Computed values

Task: estimate the r2SCAN result for diffusion of germanium atoms through the body-centred cubic molybdenum lattice (remark: this method missed its lab check).
Answer: ΔE_sub of Ge relative to the most stable Ge state there 0.00 eV and energy difference between the substitutional Ge–vacancy pair on Mo sites and the most stable state of Ge there 2.68 eV